Computed values

DFT (r2SCAN) run on monoclinic RbNaIrO₄ (Cm) finished: volume = 17.3 Å³/atom
DFT (PBEsol) run on cubic Co₃PtH (Pm3̄m) finished: largest atomic moment = 1.43 μB, magnetisation = 1.17 T, size of the spin polarisation at Fermi level = 55 %, lead of parallel spins over the best other order = 100 meV per magnetic atom
DFT (r2SCAN) run on triclinic Li₂Ni₃Co₂O₈ (P1̄) finished: formation energy = -1.40 eV/atom
DFT (PBE) run on tetragonal AgO (P4₂/mmc), spin-unpolarized finished: bulk modulus = 103 GPa